Computed values

| compound | case | method | remark | ΔΔE_ads vs. clean surface (positive = weaker binding) [eV] |
|---|---|---|---|---|
| HCHO adsorbed on the Rh(111) surface with 1.9 preadsorbed Cp ligands per nm² | 1.57 nm² cell | rev-vdW-DF2 | this method missed its lab check on clean surfaces; the clean surface's cell may differ in width | 0.00 |
| Si atom adsorbed on Mo(110) at a Si precoverage of 11.4 nm⁻² | 1.75 nm² cell | RPBE//rev-vdW-DF2 | the same calculation in rev-vdW-DF2 missed its lab check on clean surfaces; the clean surface's cell may differ in width | 0.26 |